* non-crystalline Zr33.33O66.67 (at.%), Cr dopant on a Zr site, site average: HSE06 hybrid DFT (remark: this method missed its lab check; a learned potential made the glass; only 1 of 6 sites gave a value) vertical charge transition level above the VBM, charge +2 to +1 2.80 eV, energy separation from the vertical +2 → +1 level up to the conduction band edge 2.44 eV